DFT results

Crystal & Symmetry & Theory & Result \\
\hline
Cu2MgO4 & I4_1/amd & r2SCAN & maximum phonon frequency 746 cm⁻¹; zone-center wavenumber νLO of the highest longitudinal mode 744 cm⁻¹; first moment of the normalized phonon density of states 392 cm⁻¹; TD derived from the average phonon frequency 752 K; maximum phonon gap 0 cm⁻¹; zero-point energy 72.9 meV/atom \\
HgCd4Te5 & R3m & r2SCAN+rVV10 and r2SCAN & stiffness matrix element C11 65.1 GPa; stiffness matrix element C12 33.9 GPa; stiffness matrix element C13 29.9 GPa; stiffness matrix element C33 68.6 GPa; stiffness matrix element C44 11.6 GPa; stiffness matrix element C14 -5.5 GPa \\